First-principles data

Q: What does r2SCAN+rVV10 give for RbPuGe2Br8 [P-1]?
A: The energy offset ΔE to the next same-spin valence band is 0.13 eV and the absolute VBM↑–VBM↓ separation is 0.93 eV.